Calculated properties

Formula & Case & Theory & Remark & Result \\
\hline
2H-MoS2 (P63/mmc) with As on 1.56% of the S sites (5.8×10²⁰ cm⁻³) & bulk layered crystal, periodic array of neutral dopants, at the undoped r2SCAN+rVV10 lattice, no spin-orbit coupling & r2SCAN on r2SCAN+rVV10 geometries & the same calculation in HSE06 missed its lab check & c-axis optical mass m*$_{opt}$ (undoped host, rigid bands, same hole concentration) 1.10 mₑ; m$_{opt}$,⊥c of the pristine host under rigid-band hole doping to the same carrier concentration 0.759 mₑ \\
InAlP$_2$ in space group P-4m2 doped to 6.8×10²⁰ cm⁻³ with C on the P sublattice (3.12% of sites) & ordered alloy, periodic array of neutral dopants, at the undoped r2SCAN lattice, no spin-orbit coupling & HSE06 on r2SCAN geometries & this method missed its lab check & c-axis optical mass m*$_{opt}$ (undoped host, rigid bands, same hole concentration) 0.710 mₑ; m$_{opt}$,⊥c of the pristine host under rigid-band hole doping to the same carrier concentration 0.606 mₑ \\
wurtzite CdSe (P63mc) with Cl on 6.25% of the Se sites (1.1×10²¹ cm⁻³) & periodic array of neutral dopants, at the undoped r2SCAN+rVV10 lattice, no spin-orbit coupling & LAK on r2SCAN geometries & the same calculation in HSE06 missed its lab check & Drude effective mass in the c direction of the dopant-free host with the same number of electrons in rigid bands 0.451 mₑ; optical effective mass perpendicular to the c axis (undoped host, rigid bands, same electron concentration) 0.482 mₑ \\
Si3Ge (P-4m2) with Tl on 6.25% of the Ge sites (7.5×10²⁰ cm⁻³) & ordered alloy, periodic array of neutral dopants, at the undoped r2SCAN lattice, no spin-orbit coupling & LAK on r2SCAN geometries & the same calculation in HSE06 missed its lab check & c-axis optical mass m*$_{opt}$ (undoped host, rigid bands, same hole concentration) 0.359 mₑ; m$_{opt}$,⊥c of the pristine host under rigid-band hole doping to the same carrier concentration 0.358 mₑ \\
rutile GeO2 (P42/mnm) with Ta on 6.25% of the Ge sites (2.2×10²¹ cm⁻³) & periodic array of neutral dopants, at the undoped r2SCAN lattice, no spin-orbit coupling & r2SCAN meta-GGA & the same calculation in HSE06 missed its lab check; dopant states pin the Fermi level, so the carrier count is an estimate & Drude effective mass in the c direction of the dopant-free host with the same number of electrons in rigid bands 0.277 mₑ; optical effective mass perpendicular to the c axis (undoped host, rigid bands, same electron concentration) 0.351 mₑ \\
α-Ga$_2$O$_3$ (R-3c) with a 6.25% Ta fraction on the Ga sublattice (2.6×10²¹ cm⁻³) & periodic array of neutral dopants, at the undoped r2SCAN lattice, no spin-orbit coupling & LAK on r2SCAN geometries & the same calculation in HSE06 missed its lab check; dopant states pin the Fermi level, so the carrier count is an estimate & Drude effective mass in the c direction of the dopant-free host with the same number of electrons in rigid bands 0.373 mₑ; optical effective mass perpendicular to the c axis (undoped host, rigid bands, same electron concentration) 0.357 mₑ \\
anatase-phase TiO$_2$ (space group I41/amd) with 1.56% of the O atoms replaced by H (9.1×10²⁰ cm⁻³) & periodic array of neutral dopants, at the undoped r2SCAN lattice, no spin-orbit coupling & r2SCAN meta-GGA & the same calculation in HSE06 missed its lab check & Drude effective mass in the c direction of the dopant-free host with the same number of electrons in rigid bands 6.14 mₑ; optical effective mass perpendicular to the c axis (undoped host, rigid bands, same electron concentration) 0.615 mₑ \\
hexagonal InN (P63mc) in which Te substitutes for 2.78% of the N (dopant concentration 8.9×10²⁰ cm⁻³) & periodic array of neutral dopants, at the undoped r2SCAN lattice, no spin-orbit coupling & LAK on r2SCAN geometries & the same calculation in HSE06 missed its lab check & Drude effective mass in the c direction of the dopant-free host with the same number of electrons in rigid bands 0.391 mₑ; optical effective mass perpendicular to the c axis (undoped host, rigid bands, same electron concentration) 0.425 mₑ \\